DFT results

[DFT-HSE06] SrEuCl4 (P4/mmm): calculated smallest direct gap = 3.77 eV
[r2SCAN + spin-orbit coupling] hexagonal lanthanum heptatantalate (LaTa₇O₁₉) (P-6c2): r²SCAN bandgap including SOC = 3.57 eV